Simulation summary

Compound; Case; Method; Remark; Shortest bond length Si-O [Å]; Longest bond length Si-O [Å]; Bond length Si-C [Å]; Height above the adsorbate-free surface's top heavy atom [Å]
α-cristobalite SiO2(101) surface with 2.4 OSi(CH3)3 and 2.4 OH groups per nm²; "Si atom (in a molecule with no bond to the surface; bonded to 3 O and C) of intact adsorbed (3-aminopropyl)triethoxysilane, coverage 0.61 per nm²"; r2SCAN+rVV10; one of several forms of this termination; 1.63; 1.64; 1.86; 1.4